K2 O4 Pt1 Rb1 in I-4m2 | r²SCAN | average electron effective mass: 7.70 m₀
Al1 Mn1 O6 Te1 in C2/c | r2SCAN+U | average electron effective mass: 1.30 m₀